{"formula": "monoclinic HfO2", "case": "F–Sr complex (F_O–Sr_Hf), charge 0, spin 1/2, on the O site with 3 Hf at a mean 2.08 Å, about C1 symmetry, nucleus: Hf with 7 O at 2.03 to 2.27 Å, 3.91 Å from the atom with the most spin", "xc": "HSE06 hybrid DFT", "remark": "this charge is never the stable one; the isotropic part lacks core polarization", "hafnium-177 hyperfine interaction tensor eigenvalue closest to zero [MHz]": 4.55, "¹⁷⁷Hf HFC principal value Aii (second largest in magnitude) [MHz]": 4.65, "¹⁷⁷Hf A-tensor eigenvalue of largest magnitude [MHz]": 14.6}